DFT results

Compound  Symmetry  Theory  Volume [Å³ per atom]
cerium disilicide (CeSi2)  I4_1/amd  LDA  18.8